First-principles data

We ran PBEsol on LaSnAlTiO6 (space group F-43m) (-3.6% uniaxial strain along [001], other dimensions held) and found that its hole effective mass (harmonic mean over directions) is 0.521 m0, its E(ε) − E(0) is 17.29 meV atom⁻¹ and its uniaxial stress σ (positive in tension) is -14.03 GPa.